DFT results

clean monoclinic HfO2(-111) slab, surface Hf atom (bonded to 6 O, and to O of the adsorbate; 1.4 Å below the adsorbate-free surface's top heavy atom; one of 3 alike) beside intact adsorbed dicobalt hexacarbonyl tert-butylacetylene, θ = 0.76 nm⁻²
functional: r²SCAN on r²SCAN+rVV10 geometries
remark: at best metastable, as a reacted form is lower
Bader charge on Hf in the ground state: 2.65 e